First-principles data

InMo₃S₃ in P6₃/m, hexagonal by HSE06 -> calculated band gap 0.00 eV